B11 TiCu, Li atom occupying a Cu lattice site (LiCu), 12.5% Li by r2SCAN => density of states within about 0.4 eV of the Fermi level 0.574 states/eV per atom
V<sub>5</sub>Co (010) (Cmmm), 18.3 Å film by r2SCAN => surface energy 3.15 J/m²
AuCu<sub>3</sub> (Pmmm), neutral Cu vacancy (VCu) (next to 2 Au and 10 Cu), 32-atom cell by r2SCAN => mean outward shift of the defect site's first shell of neighbours -0.021 Å, largest shift of a host atom 0.034 Å
Ag<sub>9</sub>Ga<sub>2</sub>Sn (P4/mmm), Cd atom occupying an Ag lattice site (CdAg) (site 2 of 4), 1 in 18 by HSE06 (remark: doubtful: it includes the strain energy of another functional's geometry) => substitution energy -0.08 eV
K<sub>2</sub>Ag<sub>2</sub>TiSe<sub>4</sub> (C222), neutral Ti antisite on the Ag site (TiAg) (site 2 of 2), 36-atom cell by r²SCAN+rVV10 => net spin moment of the cell 1 μB, largest spin moment on one atom 0.431 μB
Rh<sub>2</sub>PdZn<sub>3</sub> (101) (P4/mmm), 11.3 Å film by PBEsol => calculated band gap 0.00 eV
B<sub>2</sub>S<sub>2</sub>O<sub>9</sub> (C2), two-dimensional structure, 3 layers by r²SCAN+D4 => ionization potential 9.93 eV
Ag2Al (P4/nmm), (100) surface, 4.3 Å film by r2SCAN => work function 4.28 eV
TaTiMoPt (I4/mmm) by PET-OMAD-S (machine-learned potential) => shear modulus (Hill average) 74.32 GPa, Young's modulus (Hill average) 199.2 GPa, highest zone-centre vibration of the computed cell 285.8 cm⁻¹, energy of mixing from Ti2MoPt and Ta2MoPt in the P4/mmm structure -15.47 meV/atom, Poisson's ratio (Hill average) 0.340, longitudinal speed of sound in a polycrystal 4.752 km/s
Sc<sub>7</sub>TiMo<sub>2</sub>Al<sub>6</sub> (C2) by HSE06 => calculated band gap 0.00 eV
Y8GeAs4S3 (R-3m), neutral B interstitial, 32-atom cell by r2SCAN => density of states within about 0.4 eV of the Fermi level 0.232 states/eV per atom
ordered AgAlS<sub>1.5</sub>Te<sub>0.5</sub> (C2), Cl atom occupying a S lattice site (ClS) (site 1 of 2), 1 in 12 by vdW-DF3-opt2 => substitution energy 1.43 eV
Au<sub>3</sub>Ag<sub>2</sub>In (100) (Pmmn), 9.6 Å film by HSE06 => density of states within about 0.2 eV of the Fermi level 0.269 states/eV per atom
V<sub>2</sub>NiAu (P4/mmm), neutral Ni vacancy (Vac<sub>Ni</sub>), 32-atom cell, from the pure elements by r2SCAN => defect formation energy 1.91 eV
ordered BaSb<sub>0.5</sub>As<sub>0.5</sub> (Cm) by HSE06 => calculated band gap 0.30 eV
Al<sub>4</sub>Nb<sub>3</sub>C<sub>6</sub> (R-3m), neutral Al antisite on the Nb site (AlNb) (site 1 of 2), 52-atom cell, from the pure elements by HSE06 (remark: doubtful: it includes the strain energy of another functional's geometry) => defect formation energy 2.45 eV